Calculated properties

| Crystal | Space group | Case | Theory | Seebeck coefficient with 10²⁰ electrons per cm³ at 300 K from the bands alone [μV/K] | Seebeck coefficient with 10²⁰ holes per cm³ at 300 K from the bands alone [μV/K] |
|---|---|---|---|---|---|
| RhAs2 | P21/c | temperature: 300, doping: 20 | a constant relaxation time in r2SCAN with spin-orbit coupling | -186 | 162 |